According to r2SCAN+rVV10, an α-PbO2-type TiO2 supercell of 16 formula units with 2 Ti replaced by Y and another 1 by W (space group P1, fully optimized lattice, most stable atomic arrangement found) (remark: not checked against measurements; the α-PbO2-type cell is partly reconstructed; the α-PbO2-type cell's phonons weren't tested) has a shortest crystallographic axis length of 4.629 Å, an intermediate lattice parameter of 4.992 Å, a max(a, b, c) of 5.534 Å, a V_cell/Z of 31.95 Å³ and a maximum atomic displacement from ideal positions of 0.53 Å.